First-principles data

Formula  Space group  Method  Result
W₂FePt  P4/mmm  DFT (r2SCAN)  number of electrons in occupied 5d states per W atom 5.0; mean energy of the filled tungsten 5d states measured from the Fermi level -3.13 eV; number of electrons in occupied 3d states per Fe atom 6.7; mean energy of the filled iron 3d states measured from the Fermi level -2.80 eV; number of electrons in occupied 5d states per Pt atom 8.8; mean energy of the filled platinum 5d states measured from the Fermi level -4.63 eV
ScPd₂Cu  Fm-3m  DFT (r2SCAN)  number of electrons in occupied 3d states per Sc atom 1.7; mean energy of the filled scandium 3d states measured from the Fermi level -3.07 eV; number of electrons in occupied 4d states per Pd atom 9.4; mean energy of the filled palladium 4d states measured from the Fermi level -3.58 eV; number of electrons in occupied 3d states per Cu atom 9.8; mean energy of the filled copper 3d states measured from the Fermi level -2.55 eV
La₂Rh₄GaAs₃  P-4m2  DFT (r2SCAN)  number of electrons in occupied 4p states per As atom 3.4; mean energy of the filled arsenic 4p states measured from the Fermi level -4.28 eV
Zr₄RhN₂  Cmcm  DFT (r2SCAN)  number of electrons in occupied 4d states per Zr atom 2.7; mean energy of the filled zirconium 4d states measured from the Fermi level -2.66 eV; number of electrons in occupied 4d states per Rh atom 8.2; mean energy of the filled rhodium 4d states measured from the Fermi level -3.15 eV; number of electrons in occupied 2p states per N atom 4.1; mean energy of the filled nitrogen 2p states measured from the Fermi level -4.83 eV